Computed values

RPBE ΔSCF on r2SCAN+rVV10 geometries predicts that a Cl atom (in Cl3W; bonded to W, and to Ru of the surface) of the adsorbed product of the step WCl4* → WCl3* + Cl* (earlier: WCl5 dissociates at its bond to Cl) on adsorbate-free Ru(0001) (θ = 0.99 nm⁻²) (remark: its lab check passed, but had no case like this; the product may have lower forms) has a Cl 2p3/2 BE (vs. EF, one-point calibration to experiment) of 199.00 eV. rev-vdW-DF2 predicts that adsorbed CH2CO on Rh(111) (remark: this method missed its lab check) has an E_ads (negative if bound) of -1.78 eV and a ΔEf (vs. CH4(g), H2O(g), H2(g)) of 2.08 eV. r²SCAN gives an O atom (bonded to 2 In and 2 Zn; 3.18 Å from the defect) at an O vacancy (charge 0; the missing O was bonded to 2 In and 2 Zn; nearest metals Zn at 1.6 Å, In at 1.9 Å, In at 2.2 Å, Zn at 2.4 Å and In at 3.5 Å) in a-InGaZnO (In:Ga:Zn = 2:1:1) (remark: such values missed their lab check; a learned potential made the glass) a nuclear quadrupole coupling constant C_Q of ¹⁷O of -1.79 MHz and a η (EFG) of 0.81. ωB97M-V//ωB97X-D3(BJ) predicts that the reactant complex of the gas-phase reaction MoOF4 + C6H5OH → MoO(OC6H5)F3 + HF (singlet; second reactant: a molecular model of a phenolic hydroxyl; surface modeled: an oxidised carbon mask, or a resist) (remark: not checked against measurements) has an enthalpy minus the summed enthalpies of the isolated reactants, all at 298 K of -60.1 kJ mol⁻¹. GGA-PBEsol predicts that adsorbed Ir cluster of size n = 6 on Ti(0001) (most stable configuration found, no reaction with the surface) (remark: the same calculation in r2SCAN+rVV10 missed its lab check; includes a change of the slab's own moment; a larger cell may hold a lower, longer shape; the program warned about an electronic state; the slab's magnetism may be an artefact) has a detachment energy of one atom to an isolated adatom of -0.03 eV. r2SCAN+rVV10 with PBEsol's Born charges and ε∞ gives perovskite-phase SrTiO3 with Ba occupying 1 of the Sr sites in 4 formula units ((001) film clamped to the lattice of LaNiO3, space group Cmm2, pseudocubic axes a ≤ b, single domain at 0 K and fixed strain) (remark: this method missed its lab check; for one orientation of the dopants; the cell is polar, so this may be a frozen ferroelectric's response; omits the quantum motion that keeps real SrTiO3 non-polar) a through-thickness large-signal dielectric constant κ for a ±1 MV/cm field swing of 34.5, an out-of-plane ΔP at 1 MV/cm (stiffer polarity) of 2.96 μC/cm2 and an energy density ∫E dP on charging to 1 MV/cm in the stiffer of the two out-of-plane directions of 1.50 J/cm³. PBE0-D3(BJ) gives the gas-phase reaction SnMe3(NEt2) → SnHMe3 + EtN=CHMe an absolute wavenumber of the transition state's imaginary normal mode of 842 1/cm, a length of the C-H bond being cleaved at the first-order saddle point of 1.484 Å, a length of the Sn-N bond being cleaved at the first-order saddle point of 2.448 Å and a TS Sn-H bond distance (bond being made) of 1.952 Å. DD-PBE0 on HSE06 geometries predicts that a vacancy–C defect pair (VN–CSi) in β-trisilicon tetranitride [P63/m, hexagonal] (charge 0, spin 1/2, on the N site with 3 Si at a mean 1.73 Å, about Cs symmetry, nucleus: N with 1 C at 1.46 Å and 2 Si at 1.76 to 1.78 Å, 1.46 Å from the atom with the most spin, mean of 2 alike) (remark: the sign means little, as η is near 1) has a ¹⁴N NQCC of -3.57 MHz. LAK on r2SCAN geometries gives an O atom (bonded to 3 Ga at 1.80 to 1.92 Å) (the higher in coupling of 2 such) in a-Ga2O3 (undefected host, quenched structure no. 2) (remark: such values missed their lab check; a learned potential made the glass) a nuclear quadrupole coupling constant C_Q of ¹⁷O of 4.56 MHz. transition-state theory on HSE06-D3(BJ)//r2SCAN+rVV10 gives the reaction GeH4(g) → GeH3* + H* (dissociative adsorption) at the two atoms of one dimer (bare Si and bare Si) on clean Si(001)-2×1 with one Sn atom at the nearest top-layer site of the same type, not bonded to the site (2.36 nm² supercell) (remark: r2SCAN+rVV10 missed its lab check on barriers) a base-10 logarithm of the per-site rate (s⁻¹, per free site) of barrier crossing from the gas at 1 Torr and 400 °C of 3.6, a base-10 logarithm of the per-site rate (s⁻¹, per free site) of barrier crossing from the gas at 1 Torr and 600 °C of 3.5, a base-10 logarithm of the per-site rate (s⁻¹, per free site) of barrier crossing from the gas at 1 Torr and 800 °C of 3.5, a base-10 logarithm of the per-site rate (s⁻¹, per free site) of barrier crossing from the gas at 1 Torr and 1000 °C of 3.5, a log10 of the rate constant in s⁻¹ from the adsorbed state at 400 °C of 9.6 and a log10 of the rate constant in s⁻¹ from the adsorbed state at 600 °C of 10.2. RPBE//r2SCAN+rVV10 gives the etch step XeF2(g) → 2 F (each on 1 Si) + Xe (near the surface, with no covalent bond to it) (XeF2 breaking its Xe-F bond) on bare Si(100) slab with p(2×2) dimer buckling (cell area 1.18 nm²) (remark: not checked against measurements) a ΔE_rxn from isolated reactants to product of -7.12 eV. HISS gives substitutional Pt on the Si site (PtSi) in low quartz (silicon(IV) oxide) (M_tot = 1 μ_B at q = +1, M_tot = 2 μ_B at q = 0) (remark: the spin is unsure; a lower electronic state was found; such values missed their lab check) a vertical luminescence energy for conduction-band electron capture, initial defect charge +1 of 5.70 eV, a Franck-Condon photoionization energy for electron release from charge 0 of 8.36 eV, a vertical optical emission energy, defect to valence band, charge 0 before capture of 0.61 eV and a vertical valence-band-to-defect transition energy, initial charge +1 of 3.27 eV.